ZrTiAs2 in P-3m1, (11-20) surface, 9.2 Å film
functional: SevenNet-l3i5 (machine-learned potential)
surface formation energy: 1.22 J/m^2

rhombohedral BaSr₂Cu in R3̄m, #166
functional: r²SCAN+SOC
remark: doubtful: it includes the strain energy of another functional's geometry
ΔHf: 0.07 eV per atom

tetragonal Ti₄FeRh in P4/mmm, #123, (101)-oriented surface, 8.6-Å-thick slab
functional: PBEsol
surface formation energy: 2.44 J/m^2

Ca4BiTe2I in I4/mmm, (100) surface, 9.5 Å film
functional: r²SCAN
ionization energy: 4.03 eV

monoclinic silicon diselenide in P2₁/c, #14
functional: BEEF-vdW
ΔHf: -0.44 eV per atom
lab value: SiSe2 (phase not stated): formation enthalpy -177.6 kJ/mol (single crystal, 298.15 K, fluorine combustion calorimetry)

tetragonal RhCo₄Ga₅ in P4/mmm, #123, (110)-oriented surface, 4.1-Å-thick slab
functional: r²SCAN
remark: doubtful
surface formation energy: 1.47 J/m^2

tetragonal SrSiAs₂ in I4̄2d, #122, (110)-oriented surface, 12.6-Å-thick slab
functional: r²SCAN
ionization energy: 4.24 eV

tetragonal HfNi₇Mn₈ in I4/mmm, #139, two dopants in close proximity
functional: MACE-MPA-0 (machine-learned potential)
pair binding energy (negative = bound): -0.080 eV

tetragonal HgP₂ in P4₃2₁2, #96, (001)-oriented surface, 9.8-Å-thick slab
functional: LDA
remark: doubtful: it includes the strain energy of another functional's geometry
surface formation energy: 0.56 J/m^2

monoclinic HPbSeBr in C2/m, #12, neutral Se_Pb, 24-atom simulation cell
functional: HSE06
calculated largest eigenvalue gap in the neighborhood of the Fermi level: 2.308 eV
calculated energy gap between occupied and unoccupied states: 2.308 eV

Mg6SiO8 in Fm-3m, neutral Mg vacancy, 60-atom cell, from the pure elements
functional: r²SCAN+rVV10
remark: doubtful: it includes the strain energy of another functional's geometry
ΔEf: 9.39 eV

trigonal ordered PtS₀.₇₅Te₁.₂₅ in P3m1, #156, neutral V_S (site 2 of 3), 36 atoms per supercell, pure elements as reference
functional: rVV10
ΔEf: 1.51 eV

open-framework silicon (Si24), Ag_Si (site 1 of 3), 2.78% Ag substitution
functional: r²SCAN
remark: doubtful
M_tot per cell: 1 μB

LuRhSn in P-62m, (10-10) surface, 13.0 Å film
functional: PBEsol
workfunction: 3.90 eV

rock-salt strontium oxide in Fm3̄m, #225, W_Sr, sublattice concentration 1/16
functional: rev-vdW-DF2
remark: doubtful: it includes the strain energy of another functional's geometry
energy of substitution: 7.05 eV

monoclinic ordered HfS₀.₅Se₁.₂₅Te₀.₂₅ in Pm, #6, As_Se (site 4 of 5), sublattice concentration 1/20
functional: rVV10
energy of substitution: 1.91 eV

trigonal Rb₂MgFeH₆ in P3̄m1, #164, (112̄0)-oriented surface, 6.0-Å-thick slab
functional: PBEsol
ionization energy: 2.24 eV

monoclinic TiAlTa₂C₄ in P2/m, #10, neutral Ti_Al, 32-atom simulation cell
functional: HSE12s
DOS near EF (about ±0.4 eV): 0.188 states/eV per atom

Na3LuCl6 in R-3
functional: r²SCAN
remark: doubtful: it includes the strain energy of another functional's geometry
ΔHf: -2.28 eV per atom

orthorhombic Pt₃Cu₂In in Cmmm, #65, (010)-oriented surface, 6.0-Å-thick slab
functional: r²SCAN+SOC
workfunction: 4.86 eV

triclinic Mn₇VB₈ in P1̄, #2, pair in the middle configuration
functional: SOGGA
remark: doubtful: it includes the strain energy of another functional's geometry
pair binding energy (negative = bound): 0.147 eV

orthorhombic Pd₅NiGeSi₂ in Amm2, #38, (010)-oriented surface, 5.6-Å-thick slab
functional: HSE06
workfunction: 4.63 eV

rhombohedral La₃LuO₆ in R3̄, #148, neutral V_O (site 1 of 2), 40-atom simulation cell
functional: HSE06
calculated largest eigenvalue gap in the neighborhood of the Fermi level: 3.692 eV
calculated energy gap between occupied and unoccupied states: 1.617 eV

tetragonal tribarium silicate in I4/mcm, #140, Fe_Si, sublattice concentration 1/4
functional: vdW-DF-cx
M_tot per cell: 4 μB
largest atomic spin magnetic moment: 2.900 μB